DFT results

[PBEsol] CuNiMn4O8 [F-43m]: V/N = 9.6 Å3/atom
[PBEsol] monoclinic Ge₁₁Sn₃ [Cm, #8]: calculated electronic band gap = 0.00 eV
[PBE0@PBE] trigonal LaYO₃ (lanthanum yttriate) [P3̄m1, #164], -1.5% equibiaxial strain in (0001): calculated lowest direct band-gap energy E_dir = 6.569 eV
[r²SCAN+rVV10] monoclinic VBiSe₄ [P2/m, #10]: calculated electronic band gap = 0.00 eV
[PET-OMat-S (machine-learned potential)] trigonal GeSi₅ [P31m, #157]: E_form = 0.02 eV per atom
[PBE] rhombohedral RuBiO₃ [R3c, #161], +0.8% equibiaxial strain in (0001): D(E) averaged from about 0.2 eV below to about 0.2 eV above E_F = 0.703 states/eV per atom, E(ε) − E(0) = 1.431 meV atom⁻¹, average in-plane normal stress (+ tensile, − compressive) = 2.534 GPa
[MACE-MPA-0+D3(BJ) (machine-learned potential)] Al4HfTiO10 [Amm2], -1.2% biaxial strain in the (001) plane: E(ε) − E(0) = 3.465 meV atom⁻¹, average in-plane normal stress (+ tensile, − compressive) = -4.424 GPa
[PBE] GaAlS3 [Cm]: V/N = 19.5 Å3/atom
[PBEsol] tetragonal MgPdSr₂O₄ [P4/mmm, #123]: ρ = 4.441 g/cm^3, average nearest-neighbor distance = 2.078 Å, lattice parameter along the a axis = 3.868 Å, lattice parameter c = 9.246 Å, Mg-site bond length averaged over the 2 nearest neighbours = 1.854 Å
[PBEsol] stishovite (SiO2) [P42/mnm]: average ε_∞ = 3.466, direction-averaged n(0) = 1.862, refractive index difference n_e − n_o = 0.048 [measured: refractive index = 1.799 (stishovite, at 589 nm, single value), size of the birefringence = 0.027 (stishovite, at 589 nm); SiO2 (α-quartz, P3121): electronic permittivity = 2.4]
[HSE06@PBE] monoclinic AlGa₅P₃As₃ [Cm, #8]: calculated lowest direct band-gap energy E_dir = 1.865 eV
[MACE-MPA-0+D3(BJ) (machine-learned potential)] trigonal MoW₃S₆Se₂ [P3m1, #156], uniaxial [112̄0] strain of +1.5%: E(ε) − E(0) = 2.896 meV atom⁻¹, longitudinal stress in uniaxial tension (+) or compression (−) = 3.301 GPa
[PET-OMAD-S (machine-learned potential)] monoclinic Hg₃ZnS₄ [Cm, #8]: B_0 = 61 GPa
[r2SCAN] Pd₂TeSeS₂, isolated sheet, ε_biax = +1% in plane (remark: doubtful): electron affinity = 4.25 eV
[PBE] Ti2IrPtSi4 [Pm]: minimum first-shell coordination distance d_min of Ti = 2.384 Å, longest Ti bond length in the first coordination shell = 2.804 Å
[vdW-DF-cx] K2NiF4-type distrontium stannate [I4/mmm, #139], +2% equibiaxial strain in (100): directionally averaged hole effective mass (harmonic mean) = 1.361 m_0